| compound | symmetry | case | method | remark | result |
|---|---|---|---|---|---|
| single palladium atom supported on bare m-ZrO2(-111) | - | - | HSE06//r²SCAN+rVV10 | the same calculation in r2SCAN+rVV10 missed its lab check on barriers | surface migration energy by the hopping mechanism, easiest direction 0.393 eV; adatom migration barrier for hopping in the second most favourable direction 0.397 eV |
| magnesium monoxide (MgO) | - | substitutional Ag impurity at the Mg site, charge +1, spin 1, about Oh symmetry, nucleus: Mg with 6 O at 2.06 to 2.11 Å, 4.25 Å from the atom with the most spin, mean of 6 alike | HSE06 | - | C_Q(²⁵Mg) 1.04 MHz; η_Q 0.00; spin density integrated over the atom's Voronoi cell 0.008 electrons; s-orbital spin population in the atom's PAW sphere 0.001 electrons; p-orbital spin population in the atom's PAW sphere 0.002 electrons; d-orbital spin population in the atom's PAW sphere 0.001 electrons |
| amorphous HfOF2 (a-HfOF2) | - | reaction HfI* + F* + HI(g) → HfI2* + HF(g) at a top Hf atom (originally bonded to 6 F), 1.39 nm² cell | RPBE//r²SCAN+rVV10 | not checked against measurements; a state may be metastable; one site of one small amorphous model | reaction energy of the ligand's uptake 1.08 eV |
| amorphous InGaZnO_x (In/Ga/Zn molar ratio 1/2/1) | - | O atom (bonded to 1 In and 2 Ga; 3.12 Å from the defect) at an O vacancy holding one H (charge -1; as H on metal; the missing O was bonded to 1 In, 1 Ga and 1 Zn; nearest metals In at 1.6 Å, Zn at 1.9 Å, Ga at 2.1 Å, Ga at 3.1 Å and Ga at 3.3 Å) | r²SCAN | not checked against measurements; a learned potential made the glass; it may ionize in a larger cell; metals trap two of the electrons, and in HSE06 such forms are almost never as stable as charge +1; includes a lasting rearrangement of the glass; without the cell's charged background, about 0.2 eV higher per unit of positive charge; with the core hole its sign may differ | O 1s XPS binding energy shift (initial-state approximation) referenced to the mean of all O sites in the defect-free film -0.08 eV; initial-state O 1s core-level binding energy shift relative to the same atom in the defect-free structure 0.08 eV |
| gaseous Y(iPr)Cl2 | - | name: dichloro(isopropyl)yttrium | G0W0@ωB97X-D3(BJ)//ωB97X-D3(BJ) | not checked against measurements | ionisation energy of occupied level 7, counted from the highest, degenerate levels grouped 13.0 eV; ionisation energy of occupied level 8, counted from the highest, degenerate levels grouped 14.6 eV; ionisation energy of occupied level 9, counted from the highest, degenerate levels grouped 14.9 eV; ionisation energy of occupied level 10, counted from the highest, degenerate levels grouped 15.6 eV; ionisation energy of occupied level 11, counted from the highest, degenerate levels grouped 16.1 eV; ionisation energy of occupied level 12, counted from the highest, degenerate levels grouped 19.3 eV |
| 3C-carborundum | - | N interstitial, 3C polytype, charge 0, C2v symmetry, local vibrational mode: the 2nd highest of 4, mostly of atoms other than the defect's N | HSE06 at r²SCAN's lattice | - | harmonic vibrational frequency 1053 1/cm |
| zinc monoxide (ZnO) | - | substitutional Cu impurity at the Zn site neighboring the Li interstitial, charge +1, spin 1/2, about C1 symmetry, nucleus: Cu with 4 O at 1.87 to 2.29 Å and 1 Li at 2.41 Å, part of the defect and with the most spin | PBEsol on HSE06 geometries | transition-metal guests' couplings missed their lab check; much of the isotropic part may be the PAW potential's error; the orbital term is left out, and may be large | copper-63 isotropic hyperfine parameter -107 MHz |
| surface reaction SiF2N(CH3)2_ads → N(CH3)2_ads + SiF2_ads on Mo5Si3(110), Si termination | - | - | optB88-vdW//rev-vdW-DF2 | not checked against measurements | reaction energy for separately adsorbed reactants and products -0.21 eV |
| antipolar Pbca phase of Hf0.5Zr0.5O2 with 3.12% cation-site Y and 1.56% anion-site F substitution | - | stress-free, one quasi-random Zr16Hf15YO63F cell | LDA | not checked against measurements | energy difference from the polar Pca2_1 phase, E − E(Pca2_1) -14.2 meV per formula unit |
| amorphous InGaZnO_x (In/Ga/Zn molar ratio 1/3/2) | - | O atom (bonded to 2 In and 1 Ga; 3.22 Å from the defect) at an O vacancy with one H 2.5 Å away (charge -1; as H on metal; the missing O was bonded to 2 In, 1 Ga and 1 Zn; the metals nearest to the vacant site are In at 1.8 Å, In at 1.9 Å, Ga at 2.3 Å, Zn at 2.5 Å and Zn at 3.7 Å) | LAK on r²SCAN geometries | such values missed their lab check; a learned potential made the glass; metals trap two of the electrons, and in HSE06 such forms are almost never as stable as charge +1 | ¹⁷O C_Q 2.93 MHz |
| Cu at the coincidence interface of Rh(111) with TiN(001) | - | substituting for Rh 1.2 Å from the interface plane, one solute atom per 1.00 nm², matched at 16:11 surface cells, rotated by 4.3°, TiN strained by 2.4% and -0.8% | r²SCAN | not checked against measurements; an idealized interface, with no sites tried inside the TiN | solute segregation energy, referenced to a substitutional site in bulk Rh (negative values favour segregation) -0.25 eV |
| β-gallium sesquioxide | - | substitutional Mo impurity at the Ga site, on the Ga site with 6 O neighbours at a mean 2.00 Å, net spin 0 μB at charge +3 and 1 μB at charge +2, in a metastable form at charge +3 | HISS | this method missed its lab check | (3+/2+) CTL above the VBM 1.44 eV; (3+/2+) CTL below the CBM 3.95 eV |
| gaseous TaHF | - | name: fluorohydridotantalum | binary-encounter-Bethe (BEB) theory on G0W0 levels//ωB97X-D3(BJ) | not checked against measurements; a ground state's spin is unsure | total electron impact ionisation cross-section at 8 eV 0.0587 Å²; total electron impact ionisation cross-section at 10 eV 0.675 Å²; total electron impact ionisation cross-section at 12 eV 1.41 Å²; total electron impact ionisation cross-section at 15 eV 2.54 Å²; total electron impact ionisation cross-section at 20 eV 4.23 Å²; total electron impact ionisation cross-section at 30 eV 6.16 Å² |
| Si2N2O | Cmc21 | vacancy of N, charge +3, atom: Si with 2 O at 1.59 to 1.93 Å, 2 N at 1.68 to 1.70 Å and 1 Si at 2.45 Å, 2.7 Å from the defect | r²SCAN | metastable, as the same atoms form a lower defect; a lower, rearranged state exists | ground-state Bader charge of Si 3.10 e; Bader charge difference Δq of Si (defective minus pristine crystal) -0.03 e |
| In DB (neighbors: 2 P, 1 O) near the Al2O3/InP(001) interface (In-terminated InP) | - | 0.5 Å into the InP from interface 1, the upper cation-terminated (001) face of InP against Al2O3, total charge 0, reaction: In• + HCl → In-Cl + H | r²SCAN | one path at one site in one model; the released atom ends up bonded, not free; a higher saddle may be missing; not checked against measurements | ΔE‡ (forward) 0.62 eV |
| amorphous InGaZnO_x (In/Ga/Zn molar ratio 3/2/1) | - | Ga atom (bonded to 5 O; 3.53 Å from the defect) at an O vacancy with one H 3.5 Å away (charge -1; as H on metal; the missing O was bonded to 1 Ga and 3 Zn; the metals nearest to the vacant site are Zn at 1.5 Å, Ga at 1.7 Å, Zn at 2.0 Å, In at 3.3 Å and Ga at 3.5 Å) | LAK on r²SCAN geometries | such values missed their lab check; a learned potential made the glass; metals trap two of the electrons, and in HSE06 such forms are almost never as stable as charge +1 | quadrupole interaction constant C_Q of the ⁷¹Ga nucleus -6.4 MHz |
| gaseous Ru(chd)(CO)3 | - | name: tricarbonyl(1,3-cyclohexadiene)ruthenium | binary-encounter-Bethe (BEB) theory on G0W0 levels//ωB97X-D3(BJ) | not checked against measurements | Maxwellian electron-impact ionization rate coefficient at T_e = 2 eV 1.1e-15 m³/s; Maxwellian electron-impact ionization rate coefficient at T_e = 3 eV 7.2e-15 m³/s; Maxwellian electron-impact ionization rate coefficient at T_e = 5 eV 4.2e-14 m³/s; Maxwellian electron-impact ionization rate coefficient at T_e = 10 eV 2.1e-13 m³/s |
| 2H-MoTe2 (P63/mmc) substitutionally doped with antimony to 5.4×10²⁰ cm⁻³ (2.08% of the tellurium sites) | - | bulk layered crystal, periodic array of neutral dopants, at the undoped r2SCAN+rVV10 lattice, no spin-orbit coupling | HSE06 on r²SCAN+rVV10 geometries | not checked against measurements | free-hole density normalized to the dopant density (p/N_dop) 1; calculated E_C − E_V of the undoped host 1.180 eV |
| amorphous Ga-Zn oxide (Ga:Zn = 2:1) | - | O atom (bonded to 3 Ga and 1 Zn at 1.86 to 2.17 Å), defect-free, quenched sample 6 | r²SCAN | such values missed their lab check; a learned potential made the glass | ¹⁷O C_Q -2.00 MHz; asymmetry parameter η of the electric field gradient tensor 0.69 |
| chd adsorbed on Ru(0001) precovered with 5.9 Cl per nm² | - | 1.02 nm² cell, chd: 1,3-cyclohexadiene | rev-vdW-DF2 | - | Bader net charge Q_ads -0.10 e; work function shift upon adsorption -0.40 eV; ω_max of the adsorbate (harmonic) 3083 1/cm |
| cubic diindium trioxide | - | substitutional Os impurity at the In site, charge +1, spin 1, on the In site with 6 O at a mean 2.18 Å, about Ci symmetry, nucleus: In with 6 O at 2.13 to 2.24 Å, 3.36 Å from the atom with the most spin, mean of 2 alike | HSE06 | - | C_Q(¹¹⁵In) 138 MHz; η_Q 0.62; spin density integrated over the atom's Voronoi cell 0.000 electrons |
| zinc-blende boron nitride | - | substitutional Rh impurity at the B site | G0W0 from r²SCAN + r²SCAN relaxation energies | less sure for a partly filled d or f shell; an unsure finite-size correction; the host's gap may be too narrow; not converged with the cell's size; not checked against measurements | (2+/+) CTL above the VBM 1.55 eV |
| rutile GeO2 (P42/mnm) doped with Zr on 2.08% of the Ge sites (7.5×10²⁰ cm⁻³) | - | periodic array of neutral dopants, at the undoped r2SCAN lattice, no spin-orbit coupling | TASK on r²SCAN geometries | not checked against measurements | ΔE_V on doping (host-core aligned) -0.005 eV; fraction of spectral weight preserved at the valence band edge 99 %; fraction of the valence band edge state on zirconium 0.0 %; host-core-aligned shift of the conduction band minimum (CBM) with doping 0.113 eV; unfolded weight at the conduction band edge E_c 96 %; Zr share of the CB edge 0.2 % |
| ordered In0.25Al0.75P | P-43m, no. 215 | substitutional Zr impurity at the Al site, an ordered alloy | r²SCAN with HSE06 band edges + a polaron self-interaction correction | such peaks were too low in GaN; this method missed its lab check on levels | vertical emission energy for radiative hole capture by the 0 state 1.44 eV |